First-principles data

Formula; Method; Remark; Formation energy taking Mo(s), CH4(g), H2O(g) and H2(g) as the reference states [eV]
MoO(CH3) adsorbed on Mo(110); r²SCAN+rVV10//rev-vdW-DF2; the same calculation in rev-vdW-DF2 missed its lab check; -0.62